DFT results

| crystal | symmetry | system | method | remark | result |
|---|---|---|---|---|---|
| rhombohedral Co1 Mn2 Ni1 Sb2 | R3m, No. 160 | - | GGA-PBEsol | - | magnetic moment 1.17 μB per atom |
| WTeSe | - | sheet | rev-vdW-DF2 | without LO-TO splitting | highest phonon wavenumber at q = 0 (without LO–TO splitting) 276 cm⁻¹ |
| orthorhombic ordered Ge0.5Si0.5O2 | Cmmm, No. 65 | uniaxially strained by -1.2% along [001] | PET-OMAD-S+D3(BJ) (machine-learned potential) | - | volume per atom 8.5 Å3/atom |
| La2FeAlO6 | P4/mmm | - | MACE-MPA-0 (machine-learned potential) | - | lowest q = 0 optical phonon frequency ν_opt (minus sign if imaginary) 47.81 cm⁻¹ |